According to r2SCAN+rVV10, double-layer VGeTe₃ (remark: this method failed a lab check: work of separation) has an interlayer separation energy of 0.303 J m⁻².
At the r2SCAN+rVV10 level, TbTe(100) grown on fcc Co(111) shows a work of interfacial separation of 2.04 J m⁻², a shortest film–substrate distance of 2.58 angstrom and a ΔΦ (TbTe relative to Co) of -1.76 eV.
At the r2SCAN+rVV10 level, CaWO₄(112) grown on BaGeF₆(101̄0), lattice match 2 shows a work of interfacial separation of 0.602 J m⁻², a shortest film–substrate distance of 2.22 angstrom and an interface dipole of 0.284 eV.
At the r2SCAN+rVV10 level, TaTe₄(100) grown on body-centered cubic W(110) shows a work of interfacial separation of 2.16 J m⁻², a shortest film–substrate distance of 2.66 angstrom and a ΔΦ (TaTe₄ relative to W) of -0.0921 eV.
According to r2SCAN+rVV10, F-43m BeTe(110) on P4mm PbTiO3(100) has a work of interfacial separation of 0.686 J m⁻², a shortest film–substrate distance of 1.55 angstrom and an interface dipole of 0.878 eV.
At the r2SCAN+rVV10 level, tetragonal YSi₂(001) grown on Co₂FeSi(100) shows a work of interfacial separation of 5.53 J m⁻², a shortest film–substrate distance of 2.29 angstrom and a ΔΦ (YSi₂ relative to Co₂FeSi) of 0.198 eV.
According to r2SCAN+rVV10, Fm-3m Pt(110) on I4/mmm Mn3Ga(001), fit 2 has a work of interfacial separation of 5.14 J m⁻², a shortest film–substrate distance of 2.56 angstrom and a ΔΦ (Pt relative to Mn₃Ga) of 1.17 eV.
According to r2SCAN+rVV10, Ag(111) grown on PtCoO₂(0001) has a work of interfacial separation of 4.04 J m⁻², a shortest film–substrate distance of 2.82 angstrom and a ΔΦ (Ag relative to PtCoO₂) of -0.676 eV.